Simulation summary

GGA-PBEsol predicts that perfect CsCl-structured RhAl (pulled normal to (111) at 0 K with the lateral lattice held and no shear, in its smallest cell, which allows no slip, tension positive) has a normal stress under 30% tensile strain of 30.2 GPa, a normal stress under 33% tensile strain of 29.9 GPa and a normal stress under 36% tensile strain of 29.6 GPa.